Computed values

TASK gives Ni2GeO4 (space group Fd-3m) a largest spin moment on one atom of 1.675 μB. Experimentally, Ni2GeO4 (Fd-3m) has an ordered moment of 2.2 μB (cubic, for Ni, 4.2 K).
PBEsol gives ScSiGe (space group Cmcm) a volume of 17.1 Å³/atom.
HSE06 predicts that PtBiSn6 intermetallic (space group R-3) has a formation energy of -0.05 eV/atom.
SCAN gives In3Al2PSb4 (space group C2) (biaxially strained by +1.5% in the (001) plane) a calculated smallest direct gap of 0.458 eV.
r2SCAN predicts that Zr4Ni4LiAg intermetallic (space group P4/mbm) has a volume of 16.5 Å³/atom.
r2SCAN predicts that La3Mg4Lu intermetallic (space group P4/mmm) has a volume of 29.9 Å³/atom.
MACE-MPA-0 (machine-learned potential) gives ScAgIn2 intermetallic (space group P4/mmm) (P4/mmm ordering, 33% unlike pairs) a volume of 21.5 Å³/atom.
PBEsol gives the cobalt aluminum fluoride CoAlF6 (space group R-3) (fixed IrAlF6 cell) a net magnetic moment of 0.50 μB/atom.
WC predicts that Li2Ta2SeS3 (space group P3m1) has a mean electron effective mass of 0.46 m_e.
mTASK gives thortveitite-type Mg2As2O7 a mean electron effective mass of 0.51 m_e.
r2SCAN+rVV10 gives C6H8Cl2N2Ni (space group P2/c) (at 6 GPa) a lattice constant a of 6.291 Å, a lattice constant b of 9.810 Å, a lattice constant c of 6.174 Å, a density of 2.345 g/cm³, a mean distance to the nearest neighbour of 1.243 Å and a shortest distance from Cl to its first shell of neighbours of 2.088 Å.
LDA predicts that TiFe2In intermetallic (space group P4/mmm) has an orbital moment of the most magnetic element of 0.026 μB.
HSE06 gives InGa2N2Sb (space group P3m1) (remark: doubtful: it includes the strain energy of another functional's geometry) a formation energy of 0.07 eV/atom.
HSE06 gives the barium silver chloride BaAgCl6 (space group R-3m) (remark: doubtful: it includes the strain energy of another functional's geometry) a formation energy of -0.94 eV/atom.
WC gives CaMnF6 (space group P312) a volume of 13.7 Å³/atom.
HSE06 predicts that ZnGeH6 (space group R-3) has a calculated band gap of 0.00 eV.